Computed values

Formula, Case, Theory, Nuclear quadrupole coupling constant (NQCC) of gallium-69 [MHz], N↑ − N↓ in the atom's Voronoi cell [electrons]
β-gallium oxide, "Sn-on-Ga substitution complexed with a Li-on-Ga substitution, charge 0, spin 1/2, on the Ga site with 6 O at a mean 2.00 Å and the Ga site with 6 O at a mean 2.00 Å, about C1 symmetry, nucleus: Ga with 4 O at 1.81 to 1.90 Å, 1.9 Å from the atom with the most spin", PBEsol on HSE06 geometries, 17.2, -0.003